Ti2Co (I4/mmm), -1.2% uniaxial strain along [110]
functional: HSE03
N(E) within ~0.2 eV of EF: 0.635 states/eV per atom
spin polarization near EF: 11.41 %
highest spin moment of any atom: 1.653 Bohr magnetons
total energy per atom referenced to zero strain: 1.438 meV atom⁻¹
stress along the uniaxial loading direction (positive for tension): -2.125 GPa

trigonal Mn3ZnSeTe3 (P3m1)
functional: DFT-LDA
N(E) within ~0.2 eV of EF: 0.573 states/eV per atom
spin polarization near EF: -74.37 %
highest spin moment of any atom: 4.263 Bohr magnetons